DFT results

baddeleyite-type hafnium dioxide, Co-on-Hf substitution (CoHf), net spin moment: 5 μB for charge 0, 4 μB for charge -1 by HISS (remark: the same atoms are lower as another defect; the host also self-traps holes; such values missed their lab check) → Franck-Condon photoionization energy for hole release from charge 0 2.86 eV